Compound; Space group; System; Method; Remark; Result
hydroxylated monoclinic HfO2(-111) with terminal and bridging OH densities of 2.3 and 2.3 nm⁻² respectively; -; "band of the O-H stretch of hydrogen-bonded OH bonded to two Hf (the higher in wavenumber of 2 such; one mode per cell) at the reacting site after the step O-H* + SiCl4 → O-SiCl3* + HCl, simulation cell of 1.3 nm²"; r2SCAN+rVV10; the product may have lower forms; "mean internuclear distance r of the bonds taking part in the stretch 0.981 angstrom; longitudinal Cartesian force constant between the bonded atoms 40.6 eV/Å²; hydrogen-to-oxygen distance in the hydrogen bond 1.89 angstrom"
alpha-Al2O3; R-3c; Ga on Al's site next to La on Al's site, charge +2, spin 1, about C1 symmetry, nucleus: O with 3 Al at 1.86 to 1.95 Å, 1 O at 2.11 Å and 1 La at 2.23 Å, 5.31 Å from the atom with the most spin; DD-PBE0 on HSE06 geometries; -; "isotropic ¹⁷O HFCC -38.5 MHz; ¹⁷O dipolar hyperfine coupling T (A∥ = a_iso + 2T) -28.3 MHz; C_Q(¹⁷O) -4.92 MHz; Voronoi spin population of the atom 0.328 electrons"